{"formula": "amorphous HfO2 with 6.7 F per nm²", "case": "tricarbonyl(trimethylenemethane)ruthenium adsorbed on a full inhibitor layer of butanethiol (bound by BuSH + F* → C4H9S* + HF; 4.2 per nm²), 1.19 nm² cell", "xc": "optB88-vdW//r2SCAN+rVV10", "remark": "not checked against measurements; one patch of a glass that a learned potential made; the slab has a lower form", "adsorption energy of the intact molecule, negative when bound [eV]": -0.88}
{"formula": "bare (100) face of TiN", "case": "tricarbonyl(cycloheptatriene)molybdenum adsorbed on a full inhibitor layer of 3-hexyne (bound by hexyne → C6H9* + ½ H2; 2.8 per nm²), less one molecule per cell,, supercell area of 1.78 nm²", "xc": "r2SCAN+rVV10", "remark": "not checked against measurements; its electronic state is in doubt", "adsorption energy of the intact molecule, negative when bound [eV]": -1.32}
{"formula": "W (110), bare", "case": "H2 adsorbed on a full inhibitor layer of methanethiol (bound by MeSH → CH3S* + ½ H2; 8.1 per nm²), supercell area of 1.48 nm²", "xc": "optB88-vdW//r2SCAN+rVV10", "remark": "r2SCAN+rVV10 missed its lab check on layers' densities and losses", "adsorption energy of the intact molecule, negative when bound [eV]": -0.08}